Calculated properties

According to rev-vdW-DF2//r2SCAN+rVV10, the reaction O-Hf(NEtMe)3* + MeOH → O-Hf(NEtMe)2(OMe)* + HNEtMe (co-reactant's ligand exchange; following O-H* + Hf(NEtMe)4 → O-Hf(NEtMe)3* + HNEtMe; the grafted Hf is bonded to one O and one OH of the surface) on alpha-cristobalite SiO2 (101) surface, single silanol coverage 4.9 /nm² (1.63 nm² supercell) (remark: not checked against measurements) has an adsorption energy before reaction (negative if bound) of -0.82 eV, a reaction energy (from the separated reactants to the separated products) of -0.38 eV, a reaction energy (from the separated reactants to the separated products, at the best site found) of -0.73 eV, a reaction energy (from the separated reactants to the adsorbed products, before desorption) of -0.97 eV and a desorption energy of the gaseous product of 0.58 eV.
According to rev-vdW-DF2//r2SCAN+rVV10, the etch step (*Si)(*SiH)SiCl2 + HCl(g) → (*SiH)SiCl3 + *SiH (HCl breaking the Si-Si back bond; once the site has reacted with 1 HCl) on Si(110):H (1 H per top Si) (cell area 1.25 nm²) (remark: not checked against measurements) has an adsorption energy before reaction (negative if bound) of -0.24 eV and a reaction energy (from the separated reactants to the product) of -1.85 eV.
At the ωB97M-V//r2SCAN+rVV10 level, the reaction O-H* + MoO2Cl2 → O-MoO2Cl* + HCl (first ligand exchange) on hydroxylated (-111) surface of monoclinic HfO2, bearing 2.3 terminal and 2.3 bridging OH groups per square nanometre (1.31 nm² supercell) (remark: not checked against measurements) shows an adsorption energy before reaction (negative if bound) of -2.34 eV, a reaction energy (from the separated reactants to the separated products) of -1.40 eV, a reaction energy (from the separated reactants to the separated products, at the best site found) of -1.80 eV, a reaction energy (from the separated reactants to the adsorbed products, before desorption) of -1.96 eV and a desorption energy of the gaseous product of 0.56 eV.
According to rev-vdW-DF2//r2SCAN+rVV10, the reaction Si3H8(g) → Si2H5* + SiH3* (dissociative adsorption; Si2H5 goes to the Ge atom and SiH3 to the Si atom) at the two atoms of one dimer (bare Si and bare Ge) on otherwise H-terminated Si(001)-(2×1) (2.36 nm² supercell) (remark: not checked against measurements) has an adsorption energy before reaction (negative if bound) of -0.59 eV and a reaction energy (from the separated reactants to the product) of -2.29 eV.
At the rev-vdW-DF2//r2SCAN+rVV10 level, the etch step (*N)2(*NH)SiF + H(g) → (*N)2SiF• + *NH2 (H• breaking the Si-N back bond (to *NH), from the N side) on β-Si3N4(0001) terminated with 6.0 NH2/nm² and 6.0 NH/nm² (1.50 nm² supercell) (remark: not checked against measurements) shows an adsorption energy before reaction (negative if bound) of -0.16 eV.
According to ωB97M-V//r2SCAN+rVV10, the reaction C3H8(g) → CH(CH3)2* + H* (dissociative adsorption) at two neighbouring atoms of a step's edge (bare Si and bare Si) on otherwise H-passivated 4H-SiC(000-1) surface with bilayer-high steps (2.62 nm² supercell) (remark: not checked against measurements; a structure isn't fully relaxed; its electronic state is in doubt) has an adsorption energy before reaction (negative if bound) of -0.36 eV and a reaction energy (from the separated reactants to the product) of -3.00 eV.
At the HSE06-D3(BJ)//r2SCAN+rVV10 level, the etch step (*Ge)(*GeH)2GeH + H2O(g) → (*GeH)2GeH(OH) + *GeH (H2O breaking the Ge-Ge back bond) on Ge(110):H (1 H per top Ge) (cell area 1.36 nm²) (remark: not checked against measurements) shows an adsorption energy before reaction (negative if bound) of -0.13 eV and a reaction energy (from the separated reactants to the product) of 0.74 eV.
At the ωB97M-V//r2SCAN+rVV10 level, the ligand transfer F* + HBr → Br* + HF, which hands Br to a top Al atom (originally bonded to 3 O and 3 F) on fluorinated α-Al2O3(0001) with 15.3 F/nm² (1.37 nm² supercell) (remark: not checked against measurements) shows an adsorption energy before reaction (negative if bound) of -0.15 eV, a reaction energy (from the separated reactants to the separated products) of 1.33 eV, a reaction energy (from the separated reactants to the adsorbed products, before desorption) of 1.22 eV and a desorption energy of the gaseous product of 0.12 eV.